Computed values

Q: What does DFT (PBE) give for Mg2TiSiO6 [R3, #146]?
A: The lattice parameter a is 4.962 Å, the lattice parameter c is 13.71 Å, the density ρ is 3.760 g cm⁻³, the mean nearest-neighbor separation is 1.872 Å, the shortest Mg–X distance (X in the first shell) is 2.041 Å and the d_max from Mg to its first coordination shell is 2.195 Å.